According to B3LYP, Bi3SbSeTe5 [Pm, no. 6] has a strong optical absorption onset E_onset at 10 μm⁻¹ of 1.679 eV, a reflectance R at λ = 589 nm of 57.78 %, a RI at 589 nm of 6.765, an Im(ñ) at 589 nm of 1.949, a RI at 193 nm of 0.722 and an Im(ñ) at 193 nm of 1.451.

According to TASK, BiSbOS2 [Cmc2_1, no. 36] has a strong optical absorption onset E_onset at 10 μm⁻¹ of 2.815 eV, a reflectance R at λ = 589 nm of 27.84 %, a RI at 589 nm of 3.229, an Im(ñ) at 589 nm of 0.118, a RI at 193 nm of 1.544 and an Im(ñ) at 193 nm of 2.238.

According to HLE17, Al4BaO7 [Pmn2_1, no. 31] has a strong optical absorption onset E_onset at 10 μm⁻¹ of 7.080 eV, a reflectance R at λ = 589 nm of 5.325 %, a RI at 589 nm of 1.600, an Im(ñ) at 589 nm of 0.000, a RI at 193 nm of 1.900 and an Im(ñ) at 193 nm of 0.051.

At the DFT-r2SCAN level, the O(i) (q = 0) defect in zinc oxide (ZnO) [Pm-3n, no. 223] (supercell size: 24 atoms) shows a strong optical absorption onset E_onset at 10 μm⁻¹ of 3.358 eV, a reflectance R at λ = 589 nm of 10.72 %, a RI at 589 nm of 1.945, an Im(ñ) at 589 nm of 0.203, a RI at 193 nm of 1.806 and an Im(ñ) at 193 nm of 0.340.